Computed values

| Crystal | Symmetry | Case | Method | Remark | Result |
|---|---|---|---|---|---|
| CdIn$_{4}$SSb$_{4}$ | R3m | (11-20) slab, slab thickness = 6.8 Å | GGA-PBEsol | - | surface energy 0.41 J m-2 |
| Sr-Pt-Zn compound SrPt$_{2}$Zn$_{4}$ | P4$_{2}$/mnm | - | r²SCAN | - | heat of formation -0.63 eV/atom |
| GeH$_{12}$SiSr$_{2}$ | R-3m | - | RPA@r²SCAN | doubtful: the cell and its end members may not have kept one structure | enthalpy of mixing ΔH$_{mix}$ from the R-3m end members SrGeH$_{6}$ and SrSiH$_{6}$ -1.067 meV/atom |
| La-Ru-Sn compound La$_{5}$RuSn$_{2}$ | Pbam | (0 1 0) slab, slab thickness = 18.7 Å | HSE06 | - | electronic DOS in a window of about ±0.2 eV centered on the Fermi energy 0.761 states/eV per atom |
| V$_2$GaC MAX phase | - | (11$\bar{2}$0) facet, 5.8-Å-thick slab | r²SCAN | - | surface energy 2.74 J m-2 |
| AgCu2Al2 | P4/mbm | neutral Cu vacancy, 40-atom cell | r²SCAN | - | average displacement of first-nearest-neighbor atoms away from the defect site -0.059 angstrom; largest atomic shift in the host crystal 0.199 angstrom |
| Au7CuIn2Sb2 | Fmmm | Ag substituting for Au (6-fold site), 1 in 14 | AM05 | doubtful: it includes the strain energy of another functional's geometry | substitution energy 0.54 eV |
| MgS$_{2}$SeZn$_{2}$ | Imm2 | (1 0 0) slab, slab thickness = 7.8 Å | r²SCAN+D3(BJ) | - | electron affinity (EA) 3.23 eV |